DFT results

Formula	Case	Functional	Remark	Electric quadrupole coupling constant C_Q of the O-17 nucleus [MHz]	EFG tensor asymmetry
amorphous Ga2O3	O atom (bonded to 3 Ga at 1.91 to 1.93 Å), defect-free, quenched sample 4	r²SCAN	such values missed their lab check; a learned potential made the glass	3.61	0.89